First-principles data

The Si–F complex (Si_Hf–F_O) in baddeleyite-type hafnium oxide (charge 0, spin 1/2, on the O site with 3 Hf at a mean 2.08 Å, about C1 symmetry, nucleus: O with 3 Hf at 2.09 to 2.16 Å, 2.49 Å from the atom with the most spin) was studied in DD-PBE0 on HSE06 geometries (remark: the sign means little, as η is near 1), where its ¹⁷O NQCC equals 0.45 MHz.